interstitial H near the interface of amorphous Al2O3 on ZnO(11-20) (5.5 Å into the ZnO from interface 1, bonded to 1 O at charge +1, bonded to 3 Zn at charge -1, Fermi level at the VBM of ZnO, against H2 molecules) was studied in r²SCAN (remark: one site in one model; not checked against measurements), where its formation energy of the +1 charge state equals -0.66 eV, its formation energy of the 0 charge state equals 2.35 eV and its formation energy of the -1 charge state equals 3.53 eV. Mo(cyclo[CCHCHCHCHCH]) adsorbed on Si-terminated Mo3Si(110) precovered with 17.7 Si per nm² (A = 1.35 nm²) was studied in rev-vdW-DF2 (remark: this method missed its lab check on clean surfaces; the surface itself rearranges; the layer rearranges into a lower form than its reference; the search may have missed a lower arrangement of the layer), where its formation energy with Mo(s), CH₄(g) and H₂(g) as reference states equals 5.63 eV and its E_ads − E_ads(clean surface), positive if weaker equals -0.19 eV. Within r2SCAN+rVV10//rev-vdW-DF2, a CH₂CHCH₂ adsorbate on Si-terminated NiSi₂(111) bearing 15.6 Ni atoms nm⁻² (A = 1.15 nm²) (remark: the same calculation in rev-vdW-DF2 missed its lab check on clean surfaces) is found to have a ΔEf [CH₄(g)/H₂(g) reference] of 2.50 eV and an E_ads − E_ads(clean surface), positive if weaker of 0.08 eV. Within HISS, self-trapped holes (a peroxide at charge +2) in amorphous Ga-Zn oxide (Ga:Zn = 1:1) (no more than a few Å from an O site at the VB top that originally had one Ga–O bond of 1.85 Å and Zn–O bonds of 1.92 and 2.04 Å, Fermi level at Ec, defect-free film taken as zero) (remark: a learned potential made the glass; not checked against measurements, and a related check on crystals missed; a single hole may be bound too weakly; one site in one model; a lower form of another sort isn't counted) is found to have an energy required to form the defect in charge state +1 of 3.60 eV. Within RPBE//rev-vdW-DF2, Rh(cyclo[C(CHCH3)CHCHCHCH])(cod) adsorbed on Rh(211) (cod: 1,5-cyclooctadiene) (remark: the same calculation in rev-vdW-DF2 missed its lab check; a bond is so stretched that an adsorbate may be little more than its pieces; an adsorbate's ring lies on the surface, and has nearly left its metal; some starts fell apart, so it may be short-lived) is found to have a formation energy with Rh(s), CH₄(g) and H₂(g) as reference states of 16.91 eV. atomic H on mixed-terminated (Al/Co) CoAl(110) precovered with 7.7 CH₃ species per nm² (A = 0.91 nm²) was studied in rev-vdW-DF2 (remark: this method missed its lab check on clean surfaces), where its ΔEf (vs. H₂(g)) equals -0.46 eV and its E_ads − E_ads(clean surface), positive if weaker equals 0.27 eV. Within r2SCAN+rVV10//rev-vdW-DF2, CH₂OH on Cp-precovered Ru(0001) (1.3 Cp/nm²) (A = 1.59 nm²) (remark: the same calculation in rev-vdW-DF2 missed its lab check on clean surfaces) is found to have a formation energy taking CH₄(g), H₂O(g) and H₂(g) as reference states of 0.81 eV. Within RPBE//rev-vdW-DF2, SiH3 adsorbed on Si-terminated PtSi(011) (axes b < a < c) precovered with 17.7 Pt per nm² (1.58 nm² cell) (remark: the same calculation in rev-vdW-DF2 missed its lab check on clean surfaces; a bond is so stretched that an adsorbate may be little more than its pieces) is found to have a ΔEf [SiH₄(g)/H₂(g) reference] of -1.17 eV and an E_ads − E_ads(clean surface), positive if weaker of -0.58 eV.